Q: What does GGA-PBEsol give for MgCd₅S₃Se₃ [P3m1, trigonal]?
A: The wavenumber of the lowest-lying optical phonon at the Brillouin zone centre (negative if imaginary) is 22.78 1/cm.

Task: estimate the MACE-MPA-0 (machine-learned potential) result for AlCuMn₆ [P4/mmm, tetragonal].
Answer: V/N 12 Å³/atom

Task: estimate the PET-OMAD-S (machine-learned potential) result for ordered Mg₀.₅Zn₀.₅F₂ [Cmmm, orthorhombic] (biaxial ε_∥ = -2.25%, (001) plane).
Answer: V/N 11 Å³/atom

Task: estimate the GGA-PBEsol result for CoAl₂ [P3̄m1, trigonal].
Answer: elastic tensor component C44 28.90 GPa

Q: What does GLLB-SC give for TiSiC₂ [P3m1, trigonal] (P = 6 GPa)?
A: The harmonic average of the effective mass of holes over crystal directions is 0.691 m0.

Q: What does TPSS give for rocksalt CeN?
A: The DOS within ~0.2 eV of E_F is 1.200 states/eV per atom and the average Fermi velocity is 2.334 10⁵ m/s.

Task: estimate the PET-MAD-S 1.6 (machine-learned potential) result for Al₃PtLa [I4mm, tetragonal].
Answer: formation energy -0.9 eV atom⁻¹

Q: What does r2SCAN meta-GGA give for HfBaGe₂Cl [Cc, monoclinic] (-2.4% axial strain in the [100] direction)?
A: The V/N is 26 Å³/atom.